| Formula | Case | Theory | Remark | Log10 of the defect's diffusivity in cm²/s (at 100 °C, Fermi level at the conduction band minimum, with trapping at charge 0) | Log10 of the defect's diffusivity in cm²/s (at 200 °C, Fermi level at the conduction band minimum, with trapping at charge 0) | Log10 of the defect's diffusivity in cm²/s (at 300 °C, Fermi level at the conduction band minimum, with trapping at charge 0) | Log10 of the defect's diffusivity in cm²/s (at 400 °C, Fermi level at the conduction band minimum, with trapping at charge 0) |
|---|---|---|---|---|---|---|---|
| oxygen vacancy point defect in non-crystalline InGaZnO4 | 168-atom sample no. 5 | HISS + transition-state theory with r2SCAN prefactors | a learned potential made the glass; not checked against measurements; corrected for the glass's own relaxation | -20.1 | -16.0 | -13.3 | -11.5 |